We ran PBEsol on RbSmTe2(11-20) surface (R-3m) (4.6 Å film) and found that its density of states within about 0.2 eV of the Fermi level is 2.109 states/eV per atom, its spin polarisation near the Fermi level is 99.04 % and its largest spin moment on one atom is 5.292 μB.

We ran r2SCAN on Ta3Ti(110) surface (Fm-3m) (4.7 Å film) and found that its density of states within about 0.2 eV of the Fermi level is 1.206 states/eV per atom.

When CGe2Si2Sn(100) surface (Imm2) (7.2 Å film) is calculated with PBEsol, the density of states within about 0.2 eV of the Fermi level is 0.276 states/eV per atom.

We ran r2SCAN on the (100) surface of TiW (Cmmm) (11.0 Å film) and found that its density of states within about 0.2 eV of the Fermi level is 1.203 states/eV per atom.

When a (001) film of In (about 7 Å thick) is calculated with PBE (remark: doubtful), the density of states within about 0.2 eV of the Fermi level is 0.347 states/eV per atom.

When Mn2NiO3 (P-3m1) is calculated with PBEsol, the density of states within about 0.2 eV of the Fermi level is 1.037 states/eV per atom, the spin polarisation near the Fermi level is -30.89 % and the largest spin moment on one atom is 3.766 μB.

We ran PBEsol on the (0001) surface of 4H-Ag (P63/mmc) (16.3 Å film) (remark: doubtful: the k-mesh, or the interpolation on it, may be too coarse) and found that its density of states within about 0.2 eV of the Fermi level is 0.292 states/eV per atom.

We ran PBE on epsilon-Au3In and found that its density of states within about 0.2 eV of the Fermi level is 0.305 states/eV per atom.

We ran PBEsol on orthorhombic NiSiTi(100) surface (Pnma) (9.2 Å film) and found that its density of states within about 0.2 eV of the Fermi level is 0.687 states/eV per atom.

We ran PBE on alpha-zirconium(10-10) surface (P63/mmc) (13.8 Å film) and found that its density of states within about 0.2 eV of the Fermi level is 1.268 states/eV per atom.

We ran r2SCAN on CoIr2 (C2/c) and found that its density of states within about 0.2 eV of the Fermi level is 1.096 states/eV per atom and its spin polarisation near the Fermi level is -2.24 %.

When a 2D sheet of Fe2SSe (P4mm) (3 layers) is calculated with PBEsol (remark: doubtful), the density of states within about 0.2 eV of the Fermi level is 0.628 states/eV per atom.